1. SnSi2Ge3 (space group I-4m2), neutral Sn-on-Si antisite, under +1% of biaxial strain in the (001) plane, 54-atom cell, from the pure elements: r²SCAN energy of formation 0.1 eV
2. hexagonal Ni17Th2 (space group P63/mmc), neutral vacancy on the Th sublattice (18-fold site), thorium-rich, 38 atoms/cell: PBEsol energy of formation 6.4 eV
3. monoclinic Zn2MgO3 (space group Cm), neutral vacancy on the O sublattice (site 2 of 6), 36-atom cell, μi = μi(pure element): PBEsol (remark: doubtful: it includes the strain energy of another functional's geometry) energy of formation 4.8 eV
4. orthorhombic CoTe2 (space group Pnnm), neutral interstitial H atom, tellurium-rich, 24 atoms/cell: PBE (remark: doubtful: it includes the strain energy of another functional's geometry) energy of formation 1.1 eV
5. trigonal MgGeN2 (space group P3m1), neutral interstitial O atom, +2% biaxial epitaxial strain on (0001) (ordered-phase indexing), 36-atom simulation cell, elemental phases as reference: PBEsol energy of formation -0.5 eV
6. 2H-NbSe2, neutral interstitial O atom, niobium-rich, 24 atoms/cell: PBE (remark: doubtful: it includes the strain energy of another functional's geometry) energy of formation -0.7 eV
7. scheelite WSrO4 (space group I41/a), neutral vacancy on the W sublattice, 24-atom cell, μi = μi(pure element): PBE (remark: doubtful) energy of formation 17.4 eV
8. Ti2SiGe (space group P2/m), neutral Si-on-Ge antisite, 24-atom cell, from the pure elements: LDA (remark: doubtful: it includes the strain energy of another functional's geometry) energy of formation 0.0 eV
9. HfZrTiN3 (space group P3m1), neutral N vacancy (next to 3 Hf and 3 Ti), 24-atom cell, from the pure elements: PBE energy of formation 3.0 eV
10. trigonal MoWS2Te2 (space group P3m1), neutral W antisite on the Mo site (next to 3 S and 3 Te), 36-atom cell, μi = μi(pure element): rev-vdW-DF2 energy of formation 0.4 eV
11. orthorhombic Zn4CdS4Se (space group Imm2), neutral vacancy on the Zn sublattice (site 2 of 4), 30-atom cell, μi = μi(pure element): MACE-MPA-0 (machine-learned potential) energy of formation 3.4 eV
12. monoclinic ordered Ta0.5Nb0.5P (space group Cm), neutral P antisite on the Ta site (site 1 of 3), 36-atom cell, μi = μi(pure element): r²SCAN energy of formation 4.6 eV
13. orthorhombic AlIn2N3 (space group Imm2), neutral interstitial H atom, 30-atom cell, μi = μi(pure element): LDA (remark: doubtful: it includes the strain energy of another functional's geometry) energy of formation 1.0 eV
14. trigonal ordered CdS0.75Se0.25 (space group P3m1), neutral vacancy on the S sublattice (site 3 of 3), 32-atom cell, μi = μi(pure element): PBE (remark: doubtful: it includes the strain energy of another functional's geometry) energy of formation 2.3 eV
15. monoclinic Sn4Cu3Au (space group P2/m), neutral vacancy on the Au sublattice, 32-atom cell, μi = μi(pure element): PBEsol (remark: doubtful: it includes the strain energy of another functional's geometry) energy of formation 1.3 eV
16. orthorhombic ordered Mg0.25Zn0.75O (space group Amm2), neutral vacancy on the Zn sublattice (site 2 of 2), 32-atom cell, μi = μi(pure element): r²SCAN energy of formation 6.1 eV
17. monoclinic TiHfY2O7 (space group Cm), neutral interstitial Li atom, 33-atom cell, μi = μi(pure element): PBEsol energy of formation 0.2 eV
18. tungstenite (WS2) (space group P63/mmc), neutral S antisite on the W site, tungsten-rich, 24 atoms/cell: r²SCAN+D3(BJ) energy of formation 7.6 eV
19. trigonal Sc2Ge2Te5 (space group P-3m1), neutral interstitial Ge, 36-atom cell, μi = μi(pure element): rev-vdW-DF2 energy of formation 1.1 eV
20. rhombohedral ordered In0.5Al1.5O3 (space group R-3), neutral interstitial Al, 30-atom cell, μi = μi(pure element): PET-OMat-S (machine-learned potential) energy of formation 2.5 eV
21. orthorhombic FeLi2Cl4 (space group Cmmm), neutral Cl antisite on the Li site, 28-atom cell, μi = μi(pure element): MACE-MPA-0 (machine-learned potential) energy of formation 3.7 eV
22. calcite-type InBO3, neutral vacancy on the O sublattice, 40-atom cell, μi = μi(pure element): PBE+D3 (remark: doubtful: it includes the strain energy of another functional's geometry) energy of formation 5.4 eV
23. NaS (space group P31m), neutral Na interstitial, 36-atom cell, S-rich: PBE (remark: doubtful) energy of formation 1.8 eV
24. monoclinic TaAlN2O (space group Cc), neutral vacancy on the N sublattice (next to 1 Al and 2 Ta), 40-atom cell, μi = μi(pure element): PBE energy of formation 4.3 eV